Formula; Symmetry; Case; Method; Remark; Result
polar orthorhombic (Pca21) ZrO2 with Sb on 6.25% of the cation sites and compensating vacancies on 1.56% of the O sites; -; stress-free, one quasi-random Zr30Sb2O63 cell, single domain, axis 1 the long one and 3 along the polarization as counted from fluorite; r2SCAN meta-GGA; not checked against measurements; "second-order elastic constant C44 82 GPa; second-order elastic constant C55 77 GPa; second-order elastic constant C66 107 GPa"
Pb3CdZr5; No. 193; r²SCAN geometry; r2SCAN with spin–orbit coupling; -; Fermi velocity averaged over the Fermi surface 3.05 ×10⁵ m/s
entrance-channel complex for MoOF4(g) + HOSiH2OSiH2OH(g) → Mo(OSiH2OSiH2OH)(OH)F4(g); -; "singlet; path: proton relay through the neighboring OH; second reactant: a molecular model of a pair of neighbouring silanols; surface modeled: silica"; r2SCAN-D4//ωB97X-D3(BJ); not checked against measurements; relative enthalpy ΔH at 298 K (isolated reactants taken as zero) -75.7 kJ mol⁻¹
HfO2; -; recoiling O atom, monoclinic baddeleyite structure, axes a < b < c, β = 99°, bonded to 4 Hf, 192-atom cell at 0 K, kicked along [0.99 -1 -0.94], 71° from pointing at a bonded neighbour, on a line that passes 0.1 Å from the O atom 3.6 Å ahead; r2SCAN molecular dynamics; "this method missed its lab check in oxides; may be off, as a trajectory didn't conserve energy well; from the kinematics of one head-on collision with a free atom"; "threshold H ion energy for any lasting displacement damage 61.4 eV; threshold He ion energy for any lasting displacement damage 21.4 eV; threshold B ion energy for any lasting displacement damage 14.2 eV; threshold F ion energy for any lasting displacement damage 13.8 eV; threshold Ar ion energy for any lasting displacement damage 16.8 eV; threshold As ion energy for any lasting displacement damage 23.6 eV"
TiB2; P6/mmm; Ag migration by the interstitial mechanism; PBEsol on r2SCAN geometries; not checked against measurements; "in-plane migration barrier, (001) plane 2.06 eV; Em (3D) 2.62 eV; relative energy of the true interstitial configuration, referenced to the most stable configuration with the atom on a host site 1.58 eV; interstitial migration energy Em along a path that never takes a substitutional site 0.48 eV"
Ru; No. 194; substitutional Br dopant; r2SCAN meta-GGA; -; "Ω_rel (supercell size: 216 sites) 5.7 Å^3; d_min(defect–Ru) 2.56 Å; Br defect-atom offset from the site center, Δr 0.20 Å; net atomic charge of the Br defect atom from Bader analysis -0.29 e"
F-terminated Si(100)-(2×1) (one F per dimer atom); -; Cl atom (bonded to Si of the surface) of reacted AlCl3 (split into AlCl2F (with F from the slab, on F) and Cl (on Si)), surface concentration Γ = 0.85 nm⁻²; PBEsol ΔSCF on r2SCAN+rVV10 geometries; "its lab check passed, but had no case like this; other products may be lower"; BE(Cl 2p3/2) relative to E_vac of the surface prior to adsorption (single-line experimental calibration) 205.36 eV
reaction (MeCp)* → cyclo[C(CH2)CHCHCHCH]* + H* on Rh(211); -; -; r2SCAN+rVV10//rev-vdW-DF2; "not checked against measurements; the slab's lower magnetic state isn't used"; surface reaction energy ΔE, each adsorbate in its own cell -0.43 eV